| Compound | Case | Theory | a_iso(¹⁷O) [MHz] | b(¹⁷O) in A∥ = a + 2b [MHz] | e²qQ/h for ¹⁷O [MHz] | Integrated spin magnetization in the atom's Voronoi volume [electrons] |
|---|---|---|---|---|---|---|
| theta-Al2O3 | O vacancy defect, charge -1, spin 1/2, on the O site with 3 Al at a mean 1.79 Å, about Cs symmetry, nucleus: O with 4 Al at 1.80 to 2.00 Å, 1.96 Å from the atom with the most spin | PBEsol on HSE06 geometries | -14.5 | -0.25 | -0.93 | 0.003 |